| compound | space group | case | theory | remark | result |
|---|---|---|---|---|---|
| (100)-oriented Si2CGe surface | Pmn2_1 | 10.0 Å film | PBEsol | - | EA 4.5 eV |
| (010)-oriented ordered TaGe0.5Si1.5 surface | Amm2 | 4.6 Å film | PBEsol | - | E_vac − EF 4.4 eV |
| (100)-oriented D022 zirconium trialuminide surface | - | 4.0 Å film | PBEsol | doubtful: it includes the strain energy of another functional's geometry | surface energy per unit area 1.9 J/m^2 |
| CoNiSi4 | Pmmn | (100) surface, 5.7 Å film | LDA | - | near-Fermi-level density of states (DOS, window half-width ≈ 0.2 eV) 0.490 states/eV per atom |